Calculated properties

Zn3BeS3Se (P3m1) was studied in PET-OMAD-S (machine-learned potential), where its elastic constant C44 equals 30.93 GPa, its Poisson's ratio (Hill average) equals 0.292, its longitudinal speed of sound in a polycrystal equals 5.427 km/s, its transverse speed of sound in a polycrystal equals 2.941 km/s and its elastic Debye temperature equals 368.3 K.